compound, symmetry, functional, result
CoC4O4·6H2O, P21/c, r2SCAN+U+rVV10, effective electron mass in the b direction 2.6 m₀; me* (⊥ ab) 3.0 m₀; electron effective mass along a 13 m₀
CaMn4O8, P-1, r2SCAN+U, electron effective mass in a direction tilted 4 degrees from the c axis 0.79 m₀; electron effective mass m* along a direction tilted 18° from the reciprocal axis a* 2.0 m₀